r²SCAN run on AgCa12Zn6 (space group No. 204) finished: rms Fermi velocity = 2.68 ×10⁵ m/s, resistivity times mean free path = 29.8 ×10⁻¹⁶ Ω m²